Calculated properties

compound, space group, theory, mean atomic volume [Å3/atom]
orthorhombic Cu3SbTe4, "Fmm2, No. 42", r2SCAN, 28
tetragonal HfNbSnTi, "P4mm, No. 99", PBEsol, 19
monoclinic B2Ni3, "C2/m, No. 12", MACE-MPA-0 (machine-learned potential), 9
orthorhombic AuCuLaPt, "Cmc21, No. 36", PBEsol, 20
monoclinic La6PtSe5, "C2/m, No. 12", r2SCAN, 29
orthorhombic C2Ge3Si2Sn, "Pmm2, No. 25", PET-OMat-S (machine-learned potential), 16
tetragonal AlInZr2, "I4/mmm, No. 139", PET-OMat-S (machine-learned potential), 21
triclinic AuCuSn2Sr, "P1, No. 1", SevenNet-0 (machine-learned potential), 25
orthorhombic Au2Co2Mn2NNi2, "Fmmm, No. 69", PBEsol, 12
monoclinic Ba2H3N3Sr4, "C2/m, No. 12", PET-OMAD-S (machine-learned potential), 20
monoclinic BiSc6Se3, "P21/m, No. 11", r2SCAN, 23
GaAlPAs, Cm, PBEsol, 22
orthorhombic CdRb2Sn, "Cmcm, No. 63", SG4, 41
rhombohedral Ag2BaPd, "R-3m, No. 166", r2SCAN, 26
HfNb2P, Cmcm, PBEsol, 17
tetragonal IrLaP2Ru, "P4/nmm, No. 129", r2SCAN, 17